Calculated properties

With PBEsol (partly with r2SCAN force constants) + T-matrix and Boltzmann transport, we obtain for the point defect W$_\text{C}$ in 4H-SiC (4H, C(h) site, q = +2, W off-site in an interstitial-vacancy-like geometry, no phonon-carrier scattering, n$_{def}$ = 1e20 cm⁻³) (remark: the same calculation in r2SCAN missed its lab check on dopants that give free carriers; the defect's scattering is probably a little low; from a small supercell, whose images affect the defect strongly) a mode-averaged phonon-defect scattering rate at 2 THz with only the interatomic force constants (IFCs) perturbed of 1.2 ns⁻¹, a mode-averaged phonon-defect scattering rate at 3 THz with only the interatomic force constants (IFCs) perturbed of 10 ns⁻¹, a mode-averaged phonon-defect scattering rate at 4 THz with only the interatomic force constants (IFCs) perturbed of 170 ns⁻¹, a mode-averaged phonon-defect scattering rate at 6 THz with only the interatomic force constants (IFCs) perturbed of 110 ns⁻¹, a mode-averaged phonon-defect scattering rate at 8 THz with only the interatomic force constants (IFCs) perturbed of 190 ns⁻¹ and a mode-averaged phonon-defect scattering rate at 12 THz with only the interatomic force constants (IFCs) perturbed of 200 ns⁻¹.